Computed values

| formula | space group | case | functional | remark | residual resistivity ρ0 [uOhm cm] |
|---|---|---|---|---|---|
| Al3Ta | I4/mmm | antisite disorder, D022 structure, long-range order parameter 0.75, where 1 is ordered and 0 random, atoms at rest, averaged over directions | LDA + Kubo-Greenwood on PBEsol geometries | not checked against measurements; the host has few or slow carriers, so it may be off severalfold; spin-orbit coupling, which is left out, would probably raise it | 211 |